[r2SCAN] Ti4CN3 (space group C2/m), (010) surface, 6.0 Å film: workfunction = 3.50 eV